| Formula | System | Theory | Remark | Result |
|---|---|---|---|---|
| amorphous InGaZnO4 with 6.9 OH per nm² | reaction O-InMe(dmp)* + H2O → O-In(OH)(dmp)* + CH4 (co-reactant's ligand exchange; following O-H* + InMe2(dmp) → O-InMe(dmp)* + CH4; the grafted In is bonded to two O of the surface; dmp = 3-dimethylaminopropyl), 1.16 nm² cell | r2SCAN+rVV10 | one patch of a glass that a learned potential made; charges from the smooth valence density | effective Bader charge at the TS geometry of the In atom taking part in the reaction 1.68 e; effective Bader charge at the TS geometry of the C atom taking part in the reaction -0.31 e; effective Bader charge at the TS geometry of the O atom taking part in the reaction -1.29 e; effective Bader charge at the TS geometry of the H atom taking part in the reaction 0.48 e |
| clean (110) surface of InAs | etch step HBr(g) → Br (on 1 In) + H (on 1 As) (HBr splitting its H-Br bond, starting over In and As), 1.57 nm² cell | r2SCAN+rVV10 | - | q_TS(In) of the reacting atom (Bader) 0.86 e; q_TS(As) of the reacting atom (Bader) -0.71 e; q_TS(Br) of the reacting atom (Bader) -0.42 e; q_TS(H) of the reacting atom (Bader) 0.15 e |
| pristine mixed-dimer-terminated InP(001)-2×4 | reaction SiH4(g) → SiH3* + H* (dissociative adsorption; SiH3 goes to the P atom and H to the In atom) at the two atoms of one dimer (bare In and bare P), 2.77 nm² cell | r2SCAN+rVV10 | - | Bader atomic charge Q(In) of the reacting atom in the transition-state structure 0.52 e; Bader atomic charge Q(P) of the reacting atom in the transition-state structure -0.98 e; Bader atomic charge Q(Si) of the reacting atom in the transition-state structure 2.60 e; Bader atomic charge Q(H) of the reacting atom in the transition-state structure -0.58 e |